LDA run on sodium lanthanum tin oxide (NaLaSn2O6) (Fm-3m, No. 225) finished: calculated electronic band gap = 1.9 eV
optB88-vdW run on Ni4SiGe3 (Pm, No. 6), +2.4% biaxial strain in (010), no Poisson relaxation finished: calculated electronic band gap = 0.0 eV